Calculated properties

According to binary-encounter-Bethe (BEB) theory on Hartree-Fock orbitals with an ωB97M-V threshold, gaseous CH3CCl3 (name: 1,1,1-trichloroethane) (remark: not checked against measurements) has an electron-impact TICS at 100 eV of 13.0 Å², an electron-impact TICS at 200 eV of 10.3 Å², an electron-impact TICS at 500 eV of 5.94 Å² and an electron-impact TICS at 1000 eV of 3.58 Å². At the binary-encounter-Bethe (BEB) theory on Hartree-Fock orbitals with an ωB97M-V threshold level, gaseous GaOCl (name: chlorooxogallium) (remark: not checked against measurements) shows an electron-impact TICS at 100 eV of 7.32 Å², an electron-impact TICS at 200 eV of 6.10 Å², an electron-impact TICS at 500 eV of 3.84 Å² and an electron-impact TICS at 1000 eV of 2.43 Å².